- HfTiO4 [P-1], electrons: HSE06 + SOC (remark: The electrons are so heavy that they may hop rather than move in bands, which the calculation assumes) Seebeck coefficient at 900 K and a carrier concentration of 1e+18 cm⁻³ -866 μV K⁻¹, Seebeck coefficient at 900 K and a carrier concentration of 1e+19 cm⁻³ -667 μV K⁻¹, Seebeck coefficient at 900 K and a carrier concentration of 1e+20 cm⁻³ -469 μV K⁻¹, Seebeck coefficient at 900 K and a carrier concentration of 1e+21 cm⁻³ -272 μV K⁻¹